First-principles data

Within r²SCAN+rVV10, GeTe2(101) in I-42d, #122 is found to have a surface energy of 0.33 J/m2.
Within r2SCAN meta-GGA, Ba2Ge(100) in Pnma, #62 is found to have a surface energy of 0.51 J/m2.
Within r2SCAN meta-GGA, the (11-26) surface of Y7ZrW4N16 in R-3m is found to have a surface energy of 1.38 J/m2.
The (201) surface of Pb2Ni3O8 in C2/m (no spin) was studied in r²SCAN+U, where its surface energy equals 1.09 J/m2.
Mg3Rh4Al(101) in I4_1/amd, #141 was studied in r2SCAN meta-GGA, where its surface energy equals 1.95 J/m2.
Within DFT (PBEsol), the (11-24) surface of CaInSn in P63/mmc is found to have a surface energy of 0.67 J/m2.
Within r2SCAN meta-GGA, DyGaAl(10-13) in P6_3/mmc, #194 is found to have a surface energy of 1.28 J/m2.
The (001) surface of KPbBi in Pnma was studied in r²SCAN+rVV10, where its surface energy equals 0.25 J/m2.
NiSO4(112) in Cmcm, #63 (alt. termination) was studied in r2SCAN meta-GGA, where its surface energy equals 0.71 J/m2.
Cu2GeTe2S(010) in Imm2, #44 was studied in r2SCAN meta-GGA, where its surface energy equals 0.26 J/m2.
Within r2SCAN meta-GGA, La3In2Ga3O12(110) in Ia-3d, #230 is found to have a surface energy of 1.56 J/m2.
Fe2NiPt(111) in P4/mmm, #123 was studied in r2SCAN meta-GGA, where its surface energy equals 2.10 J/m2.
Within r2SCAN meta-GGA, the (107) surface of ZrNi2BeBC in I4mm (no spin) is found to have a surface energy of 2.20 J/m2.
Within r2SCAN meta-GGA, LaPd4Ag(221) in Cmmm, #65 is found to have a surface energy of 1.28 J/m2.
Within r²SCAN+U, the (01-12) surface of LiNbO3-type FeInO3 in R3c is found to have a surface energy of 1.32 J/m2.
Within r2SCAN meta-GGA, B2 LaMg(211) in Pm-3m, #221 (remark: perhaps lowered by a distortion) is found to have a surface energy of 0.91 J/m2.
Within r2SCAN meta-GGA, FeAlN2(102) in P-4m2, #115 (remark: may be polar) is found to have a surface energy of 2.31 J/m2.
The (001) surface of Ba4SrO4 in I4mm was studied in r2SCAN meta-GGA, where its surface energy equals 0.18 J/m2.
Within r2SCAN meta-GGA, Sc2SiBSe(11-20) in P6_3/mmc, #194 is found to have a surface energy of 1.24 J/m2.
ordered Hg0.5Zn0.5SiP2(110) in I-4, #82 was studied in r2SCAN meta-GGA, where its surface energy equals 0.83 J/m2.
Within r2SCAN meta-GGA, a (101) slab of Er2O2(SO4) in C2/c, #15 is found to have a surface energy of 0.84 J/m2.
Within DFT (PBEsol), ScHfCu4(001) in P4/mmm, #123 is found to have a surface energy of 1.98 J/m2.
Y2BC(20-1) in C2/m, #12 was studied in r²SCAN+rVV10, where its surface energy equals 0.89 J/m2.
Within r2SCAN meta-GGA, TaC(10-11) in P6_3/mmc, #194 is found to have a surface energy of 2.61 J/m2. Experiment gives TaC (phase not stated) a mean surface energy of 1.29 J/m² (1373 K).